1. MnZrF6 (Imma): r2SCAN+U ΔH_f -3.56 eV/atom
2. YAsSe (Pnma): PBE ΔH_f -1.43 eV/atom
3. tetragonal Sr2CoO3F (P4/nmm): PBE ΔH_f -2.38 eV/atom
4. orthorhombic RbK5O2Cl2 (Amm2): r2SCAN+rVV10 ΔH_f -1.60 eV/atom
5. GdCo2NiB2 (Cmmm): r²SCAN ΔH_f -0.40 eV/atom
6. LiAc(SO4)2 (P-3m1): r²SCAN ΔH_f -2.27 eV/atom
7. Zn4TlAs3 (Amm2): r²SCAN ΔH_f -0.17 eV/atom
8. cubic NaScO2 (Fd-3m): HSE06 ΔH_f -2.95 eV/atom
9. Li4Yb3SnBi2 (I4mm): r2SCAN+rVV10 ΔH_f -0.69 eV/atom
10. monoclinic Y2TeI4 (C2/m): r²SCAN ΔH_f -1.56 eV/atom
11. monoclinic LaCrSbO6 (P2/c): r2SCAN+U ΔH_f -2.48 eV/atom
12. tetragonal TbIrAl4Si2 (P4/mmm): PBE ΔH_f -0.56 eV/atom
13. triclinic Fe5O4(BO3)2 (P1): r2SCAN+U ΔH_f -1.86 eV/atom
14. Pb3V2O8 (R-3m): PBE ΔH_f -1.88 eV/atom [lab value: Pb3V2O8 (P21/c): formation enthalpy = -2374 kJ/mol (298 K)]
15. cubic BiSF (P213): PBE ΔH_f -1.24 eV/atom
16. orthorhombic CsMoO2F3 (Imma): PBE ΔH_f -2.53 eV/atom